Simulation summary

Ba2CuInO3S (P4/nmm) / optB88-vdW / volume 18.0 Å³ per atom
monoclinic ordered HgBeS1.5Te0.5 (Cm) / DFT-r2SCAN / volume 21.9 Å³ per atom
orthorhombic ordered In1.5Al0.5NSb (Pmm2) / DFT-r2SCAN / volume 22.0 Å³ per atom
rhombohedral Ta5W3 (R32), uniaxially strained by -1% along [0001] / EAM (force field) / volume 17.4 Å³ per atom
tetragonal PSeO (I4/mmm) / PBEsol+D3(BJ) / volume 14.2 Å³ per atom
tetragonal TiGeO4 (I-4), biaxial ε∥ = -0.75%, (001) plane / DFT-r2SCAN / volume 20.2 Å³ per atom
tetragonal Ti5Co4Ag (P4/mmm) / DFT-PBEsol / volume 13.4 Å³ per atom
tetragonal Sc2OS2 (P4/nmm), biaxial ε∥ = +1.2%, (001) plane / DFT-r2SCAN / volume 17.5 Å³ per atom